Calculated properties

Task: estimate the r2SCAN result for the (211) SnAlNb6 surface in Pm-3, No. 200.
Answer: surface energy 2.03 J/m²

Task: estimate the r2SCAN result for the (20-21) surface of LaPt3Ga2 in P6/mmm.
Answer: surface energy 1.23 J/m²

Task: estimate the r2SCAN result for the (10-14) Ti4Li2O9 surface in P-3c1, No. 165.
Answer: surface energy 0.99 J/m²

Task: estimate the r2SCAN result for the (100) Zn8Hg7SrS16 surface in P1, No. 1 (remark: perhaps lowered by a distortion).
Answer: surface energy 0.36 J/m²

Q: What does r2SCAN give for the (021) Ti5As3 surface in Pnma, No. 62?
A: The surface energy is 1.52 J/m².

Task: estimate the r²SCAN+rVV10 result for the (10-1) In31PdTe16Se32 surface in P1, No. 1.
Answer: surface energy 0.43 J/m²

Q: What does r2SCAN give for the (10-11) TiS surface in P-6m2, No. 187?
A: The surface energy is 1.57 J/m².

Task: estimate the r2SCAN result for the (111) Ga24Nb7Zr surface in P4/mmm, No. 123.
Answer: surface energy 1.39 J/m²

Q: What does r2SCAN give for the (511) surface of Pd3CuGa in Cmmm?
A: The surface energy is 1.37 J/m².

Q: What does PBEsol give for the (101) CrB-type ZrSi surface?
A: The surface energy is 1.82 J/m².

Q: What does r2SCAN give for the (10-11) PbSr3I8 surface in P63mc, No. 186?
A: The surface energy is 0.21 J/m².

Q: What does r2SCAN give for the (01-11) Ca2SrP2 surface in P-3m1, No. 164 (remark: perhaps lowered by a distortion)?
A: The surface energy is 0.74 J/m².

Q: What does r2SCAN give for the (110) Ag2Mg3 surface in I4/mmm, No. 139?
A: The surface energy is 0.90 J/m².

Q: What does r²SCAN+rVV10 give for the (120) Al2MgGeN4 surface in Pmn21, No. 31?
A: The surface energy is 2.33 J/m².

Task: estimate the r2SCAN result for the (011) PtV20Si4C7 surface in Cmm2, No. 35.
Answer: surface energy 2.51 J/m²

Q: What does r²SCAN+rVV10 give for the (111) surface of K2SnSe3 in P-1?
A: The surface energy is 0.25 J/m².

Q: What does r²SCAN+rVV10 give for the (123) W4NbTa7 surface in Immm, No. 71?
A: The surface energy is 3.15 J/m².

Task: estimate the r²SCAN+rVV10 result for the (151) Ga3Zr2 surface in Fdd2, No. 43.
Answer: surface energy 1.89 J/m²

Q: What does r2SCAN give for the (121) MgCaGeO4 olivine surface (remark: perhaps lowered by a distortion)?
A: The surface energy is 1.22 J/m².

Task: estimate the r2SCAN result for the (010) surface of Ni5GaAl2 in Cmmm (no spin).
Answer: surface energy 2.14 J/m²

Q: What does r²SCAN+rVV10 give for the (111) monoclinic MoZnO4 surface?
A: The surface energy is 0.83 J/m².

Task: estimate the r2SCAN result for the (150) surface of Ca2Pd4Ga3 in Cmce.
Answer: surface energy 1.09 J/m²

Task: estimate the r²SCAN+rVV10 result for the (111) surface of Ti2MoIr in Fm-3m.
Answer: surface energy 3.24 J/m²

Q: What does r2SCAN give for the (013) InRh2Y2 surface in Immm, No. 71?
A: The surface energy is 1.30 J/m².